1. Zr3N4 in R-3m, (10-11) surface: r2SCAN meta-GGA E_surf 1.20 J m-2
2. ZrTiSi (zirconium titanium silicide) in I4/mmm, No. 139: DFT (PBEsol) bulk elastic modulus 142 GPa
3. G-phase V₆Ni₁₆Si₇: r2SCAN meta-GGA ρ 7.20 g cm⁻³, E_compound − E_competing phases -19 meV atom⁻¹, E_coh 5.15 eV/atom, Fermi-level density of states 0.64 per eV per atom
4. Rb₂PtSe₂ (rubidium platinum selenide) in Immm, No. 71: r2SCAN+rVV10 calculated E_gap 1.26 eV
5. Cs₂Y₂Ti₃O₁₀ (cesium yttrium titanium oxide) in C2/c, No. 15: r2SCAN+U+rVV10 mean atomic volume 14.0 Å³/atom
6. Ta4SiS2 in I4/mcm: r2SCAN meta-GGA magnetic moment 0.00 μ_B/atom
7. La2GaSe in Cmcm: DFT (PBEsol) ρ 6.43 g cm⁻³, E_compound − E_competing phases 26 meV atom⁻¹, Fermi-level density of states 0.72 per eV per atom
8. Al1 Bi1 O6 Te1 in P312, No. 149: r2SCAN meta-GGA r2SCAN high-frequency relative permittivity 4.43